Calculated properties

Within transition-state theory on rev-vdW-DF2//r²SCAN+rVV10 (no better than guessing on published processes), the initial uptake of RuO4 after the inhibitor butyl(dimethylamino)dimethylsilane (100 Pa; a full layer wherever it stays) on bare TiN(100) versus amorphous SiO2 with 4.1 OH per nm² (precursor at 10 Pa) (remark: this method missed its lab check on sticking probabilities; first steps on ideal surfaces, not a film's selectivity; one patch of a glass that a learned potential made; the limits are for a further step that takes 1 s or no time; the slab has a lower form; this approach missed its lab check on selectivity; uptake on SiO2 may be too high; uptake on TiN(100) may be too high) is found to have a lower limit of log10 of the uptake rate on TiN(100) over that on SiO2 (350 °C) of 6.7 and a upper limit of log10 of the uptake rate on TiN(100) over that on SiO2 (350 °C) of 9.7.